At the HSE06 on r²SCAN geometries level, a Zn atom (bonded to 4 O; 3.95 Å from the defect) at an O vacancy holding one H (charge +1; as H on metal; the missing O was bonded to 2 Ga and 2 Zn; nearest metals Zn at 1.6 Å, Zn at 2.2 Å, Ga at 2.3 Å, Ga at 2.6 Å and Ga at 3.5 Å) in amorphous InGaZnO4 (cooled at 3 K/ps) (remark: such values missed their lab check; a learned potential made the glass) shows a ⁶⁷Zn NMR quadrupolar coupling parameter C_Q of -14.3 MHz. At the HSE06 on r²SCAN geometries level, a Zn atom (bonded to 4 O; 3.98 Å from the defect) at interstitial H (charge -1; as H on metal; nearest metals Zn at 1.7 Å, Zn at 1.8 Å, Zn at 2.5 Å, Zn at 2.6 Å and Zn at 3.0 Å) in amorphous indium zinc oxide with an atomic In:Zn ratio of 1:3 (remark: such values missed their lab check; a learned potential made the glass; usually not the lowest form at this charge; includes a lasting rearrangement of the glass) shows a ⁶⁷Zn NMR quadrupolar coupling parameter C_Q of -27.4 MHz. According to r2SCAN, a Zn atom (bonded to 5 O; to 4 O without the defect; 2.51 Å from the defect) at interstitial H (charge +1; as a hydroxyl; nearest metals Zn at 2.4 Å, Zn at 2.5 Å, Zn at 2.6 Å, Zn at 2.8 Å and Zn at 2.9 Å) in amorphous multicomponent oxide with In, Ga and Zn cations in a mole ratio of 1:3:6 (remark: such values missed their lab check; a learned potential made the glass; includes a lasting rearrangement of the glass) has a ⁶⁷Zn NMR quadrupolar coupling parameter C_Q of 21.2 MHz and a quadrupole asymmetry parameter η of 0.65. According to HSE06 on r²SCAN geometries, a Zn atom (bonded to 3 O; to 4 O without the defect; 2.62 Å from the defect) at an O vacancy holding one H (charge -1; as H on metal; the missing O was bonded to 1 Ga and 2 Zn; nearest metals Ga at 1.8 Å, Zn at 2.0 Å, Zn at 2.6 Å, Zn at 3.2 Å and Zn at 3.7 Å) in amorphous multicomponent oxide with In, Ga and Zn cations in a mole ratio of 1:1:2 (remark: such values missed their lab check; a learned potential made the glass; it may ionize in a larger cell; metals trap two of the electrons, and in HSE06 such forms are almost never as stable as charge +1; includes a lasting rearrangement of the glass) has a ⁶⁷Zn NMR quadrupolar coupling parameter C_Q of 48.8 MHz.